Calculated properties

Cs3NbO8 (I-42m), using the Rb3NbO8 cell parameters
functional: r²SCAN
softest optical mode frequency at q = 0 (negative if unstable): 57.78 1/cm
average electronic part of the relative permittivity: 3.084
isotropically averaged refractive index n(λ → ∞): 1.756
optical birefringence (extraordinary minus ordinary): 0.013

Mg3Cu5O8 (Pm)
functional: SevenNet-0 (machine-learned potential)
softest optical mode frequency at q = 0 (negative if unstable): 46.23 1/cm

CsLiMoO4 (F-43m)
functional: PBE+U
softest optical mode frequency at q = 0 (negative if unstable): -71.28 1/cm

LaScO3 (P-3m1)
functional: GGA-PBE
softest optical mode frequency at q = 0 (negative if unstable): 67.89 1/cm
average electronic part of the relative permittivity: 5.033